[PET-MAD-S 1.6 (machine-learned potential)] As4 Be1 Pb2 Zn1 (P1, No. 1): volume = 25 Å³ per atom